Calculated properties

formula & space group & case & functional & remark & result \\
\hline
Ga8Te3S5 & P1 & Se substituting for S (site 4 of 5), 1 in 10 & rVV10 & - & lattice constant a 3.871 Å; lattice constant b 6.698 Å; lattice constant c 16.68 Å; mean distance from the doped site to its 3 nearest neighbours 2.548 Å; change in volume per atom 0.939 % \\
ScCu$_5$Ga$_7$ & #5 & - & r²SCAN & - & density of states within about 0.4 eV of the Fermi level 0.251 states/eV per atom \\
NbW$_3$S$_5$Te$_3$ & #156 & Cl substituting for Te (site 1 of 3), sublattice concentration 1/12 & r2SCAN+rVV10 & doubtful: the cells may differ in a second way, such as a distortion that only some of them made, so their differences needn't come from the stated change & density of states within about 0.4 eV of the Fermi level 0.286 states/eV per atom \\
FeBi$_2$ & #140 & (101) slab, film thickness 8.7 Å & HSE12 & - & calculated band gap 0.0 eV \\
Ga$_5$As$_3$Te$_3$ & #25 & neutral Ga monovacancy (next to 3 As and 1 Te), 66-atom simulation cell & GGA-PBEsol & - & density of states within about 0.4 eV of the Fermi level 0.120 states/eV per atom \\
La$_{10}$Sn$_4$O$_3$ & #139 & neutral La interstitial, 34-atom cell, chemical potentials of the pure elements & optB88-vdW & doubtful: it includes the strain energy of another functional's geometry & formation energy 0.7 eV \\
BaPtZn$_4$ & #51 & neutral Ba monovacancy, 24-atom simulation cell & HSE & - & density of states within about 0.4 eV of the Fermi level 0.404 states/eV per atom \\
HgGaSbTe & #160 & (11$\bar{2}$0) slab, film thickness 11.1 Å & N12-SX & - & ionization energy 4.9 eV \\